{"formula": "α-aluminium oxide", "sg": "R3̄c, #167", "case": "point defect Wᵢ, net charge +1, spin state S = 1/2, defect symmetry ~Ci", "xc": "DD-PBE0 on HSE06 geometries", "total spin population on the Al atoms [electrons]": 0.04, "total spin population on the O atoms [electrons]": 0.24, "total spin population on the W atoms [electrons]": 0.72}
{"formula": "2H-aluminium nitride", "case": "point defect N_Al, q = -2, S = 1, approx. Cs point group", "xc": "HSE06 hybrid DFT", "total spin population on the Al atoms [electrons]": 0.13, "total spin population on the N atoms [electrons]": 1.87}